Al₂BiLaO₆ (No. 164) / PBE / volume: 13.5 Å³ per atom
GeC (No. 187) / LDA / lowest optical phonon at the zone centre (negative if imaginary): 38.31 cm⁻¹
Li₂H₂OSe (No. 6) / LDA / mean electron effective mass: 0.32 electron masses
Al₂Pt₄CoMn (No. 166), at a pressure of 15 GPa / PBEsol / net magnetic moment: 0.69 μB per atom
Li2CuAl3O6 (C2/m) / PBE (remark: doubtful) / hole mass (harmonic mean over directions): 3.485 m_e
zinc-blende AlP (F-43m), -1.2% biaxial strain in the (110) plane / PBE / density: 2.337 g/cm³ / mean distance to the nearest neighbour: 2.368 Å / shortest distance from Al to its first shell of neighbours: 2.368 Å / longest distance from Al to its first shell of neighbours: 2.380 Å / strain normal to the (110) plane: 0.776 % [observed: unstrained AlP (cubic, F-43m): density 2.4 g/cm³ (300 K)]
TiHfPb₂O₆ (No. 44) / PBE / formation energy: -2.38 eV per atom
TiHfC₂ (No. 123) / PET-OMAD-S (machine-learned potential) / volume: 11.2 Å³ per atom
Mn3B2TiO8 (Pmc21) / PBE+U / lattice constant a: 3.232 Å / lattice constant b: 9.640 Å / lattice constant c: 9.758 Å
Re₂SSe₃ (No. 156) / LDA / formation energy: -0.23 eV per atom
Al₄Ag₂NbMo (No. 25), -1.6% equibiaxial strain in (100) / PBEsol / calculated band gap: 0.00 eV
TiHfO₄ (No. 47) / PET-MAD-S 1.6 (machine-learned potential) / volume: 11.5 Å³ per atom